Computed values

- ZnV (Pm3̄m): PBE density 6.84 g/cm³, energy above competing phases 233 meV/atom, cohesive energy 3.06 eV/atom, states at Fermi level 1.36 per eV per atom
- Cs2PbHgF6 (R-3): r²SCAN+rVV10 density 6.42 g/cm³, energy above competing phases 6 meV/atom, cohesive energy 3.56 eV/atom
- In2Te4O11 (C2/c), no spin: r2SCAN density 6.29 g/cm³, cohesive energy 3.94 eV/atom
- K2MnF6 (P-3m1): r2SCAN density 3.29 g/cm³, energy above competing phases -62 meV/atom, cohesive energy 4.14 eV/atom; vs lab value: density 3.125 g/cm³ (trigonal, K2GeF6 type, X-ray diffraction)
- C₂H₆O₂Se (C2/c): r²SCAN+D4 density 2.19 g/cm³, energy above competing phases 385 meV/atom
- Ru₂KGe₂ (I4/mmm): r2SCAN density 6.35 g/cm³, energy above competing phases 97 meV/atom, cohesive energy 4.37 eV/atom, states at Fermi level 0.61 per eV per atom
- MoTi (Cmmm): r2SCAN density 7.50 g/cm³, cohesive energy 5.23 eV/atom, states at Fermi level 1.35 per eV per atom
- Li4UO5 (I4/m): r²SCAN+U density 5.77 g/cm³, energy above competing phases -19 meV/atom
- AuK₂Sb (Cmcm): r2SCAN density 4.83 g/cm³, energy above competing phases -43 meV/atom
- Np2Co2In (P4/mbm): r2SCAN density 12.12 g/cm³, energy above competing phases 50 meV/atom, cohesive energy 4.24 eV/atom, states at Fermi level 1.00 per eV per atom
- NbLiCs₂S₄ (Fddd): r²SCAN+rVV10 density 3.25 g/cm³, cohesive energy 4.26 eV/atom
- V₂CrO₆ (Pc): r²SCAN+U density 4.64 g/cm³, energy above competing phases 27 meV/atom